Q: What does MACE-MPA-0 (machine-learned potential) give for ZnCdSn4O6 (#6)?
A: The shear modulus (Hill average) is 11.10 GPa, the Young's modulus (Hill average) is 28.11 GPa, the Poisson's ratio (Hill average) is 0.266, the longitudinal speed of sound in a polycrystal is 2.586 km/s, the transverse speed of sound in a polycrystal is 1.460 km/s and the elastic Debye temperature is 178.4 K.

Q: What does PBEsol+SOC give for FeB (P-6m2)?
A: The density of states within about 0.2 eV of the Fermi level is 0.449 states/eV per atom.

Task: estimate the HSE result for CdZnSi2O6 (#156) (remark: doubtful: it includes the strain energy of another functional's geometry).
Answer: energy of formation -1.67 eV per atom

Task: estimate the MGGAC result for FeGeAl (#107).
Answer: calculated band gap 0.00 eV